Formula & Symmetry & Case & Theory & Remark & γ$_{surf}$ [J/m^2] \\
\hline
tetragonal MnCo$_4$Ga$_5$ & P4/mmm, no. 123 & (1 1 0) slab, d$_{slab}$ = 5.9 Å & DFT (LDA) & doubtful: it includes the strain energy of another functional's geometry & 2.07 \\
Zr2Ga & P63/mmc & (10-10) surface, 12.5 Å film & PET-MAD-S 1.6 (machine-learned potential) & - & 2.03 \\
Ti3GaC & C2/m & (110) surface, 11.8 Å film & DFT (r2SCAN) & - & 2.53 \\
rock-salt GaTe & Fm-3m & (001) surface, 17.4 Å film & PET-MAD-S 1.6 (machine-learned potential) & - & 0.24 \\
tetragonal Sc$_5$Ru$_4$Au & P4/mmm, no. 123 & (1 1 0) slab, d$_{slab}$ = 4.5 Å & PET-MAD-S 1.6 (machine-learned potential) & - & 1.90 \\
CaAuCuGe2 & I-4m2 & (100) surface, 10.6 Å film & r2SCAN+SOC & doubtful: it includes the strain energy of another functional's geometry & 1.01 \\
orthorhombic K$_2$TlBr$_3$ & Immm, no. 71 & (0 1 0) slab, d$_{slab}$ = 13.1 Å & DFT (r2SCAN) & - & 0.12 \\
tetragonal InGaTe$_2$ & I4/mcm, no. 140 & (1 0 1) slab, d$_{slab}$ = 10.4 Å & HISS & doubtful: it includes the strain energy of another functional's geometry & 0.34 \\
Nb3MoCN2 & Immm & (100) surface, 10.9 Å film & vdW-DF3-opt2 & doubtful: it includes the strain energy of another functional's geometry & 1.98 \\
scheelite CaWO$_4$ & - & (1 0 1) slab, d$_{slab}$ = 4.7 Å & DFT (r2SCAN) & - & 0.59 \\
monoclinic Rh$_2$Ga$_5$ & C2/c, no. 15 & (0 0 1) slab, d$_{slab}$ = 7.1 Å & hybrid DFT (HSE06) & doubtful: it includes the strain energy of another functional's geometry & 1.05 \\
rhombohedral Sc$_4$IrCu$_2$Al & R$\bar{3}$m, no. 166 & (10$\bar{1}$0) slab, d$_{slab}$ = 5.3 Å & DFT (LDA) & doubtful: it includes the strain energy of another functional's geometry & 1.92 \\